Calculated properties

* TiNb3C2N2 (P-6m2): PET-OMat-S (machine-learned potential) volume per atom 11 Å^3/atom
* ordered In0.4Al0.6As (C2): vdW-DF volume per atom 27 Å^3/atom